DFT results

- reaction Rh(EtCp)(cod)* + O* → Rh(EtCp)* + cyclo[CH(O)CH2CH2CHCHCH2CH2CH]* on Rh(211), cod: 1,5-cyclooctadiene: RPBE//rev-vdW-DF2 (remark: an adsorbate's ring lies on the surface, and has nearly left its metal; the barrier may be far too high, as the path may not begin at the reactant's lowest pose; only an estimate, as no saddle converged) activation barrier from reactants adsorbed at infinite separation 2.42 eV